First-principles data

| Formula | Symmetry | Method | Average volume per atom [A^3/atom] |
|---|---|---|---|
| CsLiTa2O6 | P4/mmm | DFT-PBE | 13.3 |
| TiPN3 | No. 38 | DFT (r2SCAN) | 12.7 |